Task: estimate the transition-state theory on optB88-vdW//r2SCAN+rVV10 result for the reaction Ru(PhEt)(Et-chd) → Ru(PhEt)* + Et-chd* (Ru(PhEt)(Et-chd) = (1-ethyl-1,4-cyclohexadiene)(ethylbenzene)ruthenium) at a full inhibitor layer of acetic acid (bound by AcOH → C2H3O2* + ½ H2; 5.6 per nm²) on clean (100) surface of TiN (1.78 nm² slab cell, gas phase at 10 Pa) (remark: not checked against measurements; a structure isn't fully relaxed; from a constrained structure, not a true saddle; its electronic state is in doubt; with estimated vibrations).
Answer: Arrhenius activation energy of the reaction from the adsorbed state (250 °C) 4.76 eV and log10 of the rate constant of the reaction from the adsorbed state in s⁻¹ (250 °C) -31.9

Q: What does transition-state theory on HSE06-D3(BJ)//r2SCAN+rVV10 give for the reaction [C2H3O2]* + Mo(C6H6)2 → [C2H3O2]Mo(C6H6)* + C6H6 at a full inhibitor layer of acetic acid (bound by AcOH + OH* → C2H3O2* + H2O; 3.4 per nm²), less one molecule per cell, on amorphous SiO2 with 4.1 OH per nm² (1.45 nm² cell, gas at 10 Pa) (remark: not checked against measurements; a structure isn't fully relaxed; from a constrained structure, not a true saddle; one patch of a glass that a learned potential made; the slab has a lower form; with estimated vibrations)?
A: The log10 of the net rate per site in s⁻¹, ignoring competing reactions (150 °C) is -17.4, the log10 of the net rate per site in s⁻¹, ignoring competing reactions (250 °C) is -14.2 and the log10 of the net rate per site in s⁻¹, ignoring competing reactions (350 °C) is -12.0.